Simulation summary

Mg2MnSc2S6 in C2/m by DFT (r2SCAN) → average vibrational frequency of the magnesium atoms 213 cm^-1, average vibrational frequency of the manganese atoms 127 cm^-1, average vibrational frequency of the scandium atoms 207 cm^-1, average vibrational frequency of the sulfur atoms 235 cm^-1
magnesium zinc molybdenum nitride (Mg<sub>2</sub>ZnMoN<sub>4</sub>) in I-42m by DFT (r2SCAN) → average vibrational frequency of the magnesium atoms 328 cm^-1, average vibrational frequency of the zinc atoms 162 cm^-1, average vibrational frequency of the molybdenum atoms 284 cm^-1, average vibrational frequency of the nitrogen atoms 537 cm^-1
KF·2H<sub>2</sub>O in Pmc2<sub>1</sub> by r²SCAN+rVV10 → average vibrational frequency of the potassium atoms 127 cm^-1, average vibrational frequency of the oxygen atoms 347 cm^-1, average vibrational frequency of the hydrogen atoms 1706 cm^-1, average vibrational frequency of the fluorine atoms 205 cm^-1
lead erbium copper selenide (PbErCuSe<sub>3</sub>) in Pnma by DFT (r2SCAN) → average vibrational frequency of the lead atoms 46 cm^-1, average vibrational frequency of the erbium atoms 98 cm^-1, average vibrational frequency of the copper atoms 113 cm^-1, average vibrational frequency of the selenium atoms 135 cm^-1
Cu(HSeO<sub>3</sub>)<sub>2</sub>·2H<sub>2</sub>O in P2<sub>1</sub>/c by r²SCAN+rVV10 → average vibrational frequency of the copper atoms 201 cm^-1, average vibrational frequency of the hydrogen atoms 1662 cm^-1, average vibrational frequency of the selenium atoms 250 cm^-1, average vibrational frequency of the oxygen atoms 422 cm^-1
KSb<sub>4</sub>F<sub>13</sub> in I-4 by DFT (r2SCAN) → average vibrational frequency of the potassium atoms 108 cm^-1, average vibrational frequency of the antimony atoms 150 cm^-1, average vibrational frequency of the fluorine atoms 268 cm^-1
Fe-Ni compound Fe<sub>2</sub>Ni in Cmcm by DFT (r2SCAN) → average vibrational frequency of the iron atoms 217 cm^-1, average vibrational frequency of the nickel atoms 193 cm^-1
calcium gallium molybdenum oxide (Ca<sub>2</sub>GaMoO<sub>6</sub>) in P2<sub>1</sub>/c by r²SCAN+U → average vibrational frequency of the calcium atoms 211 cm^-1, average vibrational frequency of the gallium atoms 226 cm^-1, average vibrational frequency of the molybdenum atoms 264 cm^-1, average vibrational frequency of the oxygen atoms 419 cm^-1
Sr<sub>2</sub>B<sub>2</sub>O<sub>5</sub> in P2<sub>1</sub>/c by DFT (r2SCAN) → average vibrational frequency of the strontium atoms 142 cm^-1, average vibrational frequency of the boron atoms 893 cm^-1, average vibrational frequency of the oxygen atoms 474 cm^-1
YScO<sub>2</sub>S in P4mm by DFT (r2SCAN) → average vibrational frequency of the yttrium atoms 172 cm^-1, average vibrational frequency of the scandium atoms 299 cm^-1, average vibrational frequency of the oxygen atoms 442 cm^-1, average vibrational frequency of the sulfur atoms 206 cm^-1
cesium silver chloride (Cs<sub>2</sub>AgCl<sub>3</sub>) in Pnma by r²SCAN+rVV10 → average vibrational frequency of the cesium atoms 59 cm^-1, average vibrational frequency of the silver atoms 68 cm^-1, average vibrational frequency of the chlorine atoms 135 cm^-1
Y<sub>2</sub>Si<sub>4</sub>CN<sub>6</sub> in P2<sub>1</sub>/c by DFT (r2SCAN) → average vibrational frequency of the yttrium atoms 171 cm^-1, average vibrational frequency of the silicon atoms 514 cm^-1, average vibrational frequency of the carbon atoms 738 cm^-1, average vibrational frequency of the nitrogen atoms 595 cm^-1
NaGeO(AsO4) in C2/c by DFT (r2SCAN) → average vibrational frequency of the sodium atoms 201 cm^-1, average vibrational frequency of the germanium atoms 268 cm^-1, average vibrational frequency of the arsenic atoms 340 cm^-1, average vibrational frequency of the oxygen atoms 484 cm^-1
AgCu4Er in No. 216 by DFT (r2SCAN) → average vibrational frequency of the erbium atoms 105 cm^-1, average vibrational frequency of the copper atoms 162 cm^-1, average vibrational frequency of the silver atoms 102 cm^-1
Al2O3 in Pbcn by DFT (r2SCAN) → average vibrational frequency of the aluminum atoms 422 cm^-1, average vibrational frequency of the oxygen atoms 541 cm^-1
NdPS in Pnma by DFT (r2SCAN) → average vibrational frequency of the neodymium atoms 118 cm^-1, average vibrational frequency of the phosphorus atoms 266 cm^-1, average vibrational frequency of the sulfur atoms 242 cm^-1
NiP in Pbca by DFT (r2SCAN) → average vibrational frequency of the nickel atoms 206 cm^-1, average vibrational frequency of the phosphorus atoms 302 cm^-1
Zn(C<sub>2</sub>NF<sub>3</sub>)<sub>2</sub>(AsF<sub>6</sub>)<sub>2</sub> in P2<sub>1</sub>/c by r²SCAN+rVV10 → average vibrational frequency of the zinc atoms 172 cm^-1, average vibrational frequency of the carbon atoms 899 cm^-1, average vibrational frequency of the arsenic atoms 348 cm^-1, average vibrational frequency of the nitrogen atoms 601 cm^-1, average vibrational frequency of the fluorine atoms 358 cm^-1
Na3PaF8 in I4/mmm by DFT (r2SCAN) → average vibrational frequency of the sodium atoms 180 cm^-1, average vibrational frequency of the protactinium atoms 153 cm^-1, average vibrational frequency of the fluorine atoms 279 cm^-1
KNaGdNbO<sub>5</sub> in P4/nmm by DFT (r2SCAN) → average vibrational frequency of the potassium atoms 109 cm^-1, average vibrational frequency of the sodium atoms 242 cm^-1, average vibrational frequency of the gadolinium atoms 122 cm^-1, average vibrational frequency of the niobium atoms 277 cm^-1, average vibrational frequency of the oxygen atoms 408 cm^-1
magnesium indium phosphide (MgIn<sub>2</sub>P<sub>2</sub>) in P6<sub>3</sub>/mmc by DFT (r2SCAN) → average vibrational frequency of the magnesium atoms 168 cm^-1, average vibrational frequency of the indium atoms 113 cm^-1, average vibrational frequency of the phosphorus atoms 233 cm^-1
Mg3MoN4 in Pmn21 by DFT (r2SCAN) → average vibrational frequency of the magnesium atoms 317 cm^-1, average vibrational frequency of the molybdenum atoms 288 cm^-1, average vibrational frequency of the nitrogen atoms 542 cm^-1
Cd2Zn2TeSe3 in C2 by r²SCAN+rVV10 → average vibrational frequency of the cadmium atoms 100 cm^-1, average vibrational frequency of the zinc atoms 143 cm^-1, average vibrational frequency of the tellurium atoms 117 cm^-1, average vibrational frequency of the selenium atoms 153 cm^-1
AgSc5S8 in F-43m by DFT (r2SCAN) → average vibrational frequency of the silver atoms 84 cm^-1, average vibrational frequency of the scandium atoms 209 cm^-1, average vibrational frequency of the sulfur atoms 237 cm^-1